DFT results

r2SCAN+U run on ZnCo₂HfO₆ (No. 12) finished: mass per unit volume = 7.27 g/cm^3, decomposition energy ΔEd (compound minus competing phases) = 127 meV atom⁻¹